Computed values

Task: estimate the LAK on r²SCAN geometries result for an O atom (bonded to 1 In and 2 Zn at 1.92 to 2.13 Å) in amorphous indium gallium zinc oxide with an atomic ratio of In:Ga:Zn = 2:1:3 (defect-free, quenched sample 6) (remark: such values missed their lab check; a learned potential made the glass).
Answer: quadrupole coupling C_Q of ¹⁷O -1.47 MHz

Task: estimate the r2SCAN result for an O atom (bonded to 2 In and 1 Zn; to 3 In and 1 Zn without the defect; 2.69 Å from the defect) at an O vacancy holding two H (charge +2; as one H on metal and a hydroxyl; the missing O was bonded to 4 In; nearest metals In at 2.1 Å, In at 2.3 Å, In at 2.3 Å, In at 2.6 Å and Ga at 3.5 Å) in amorphous indium gallium zinc oxide with an atomic ratio of In:Ga:Zn = 3:1:2 (remark: such values missed their lab check; a learned potential made the glass).
Answer: quadrupole coupling C_Q of ¹⁷O 1.42 MHz and field-gradient asymmetry η 0.34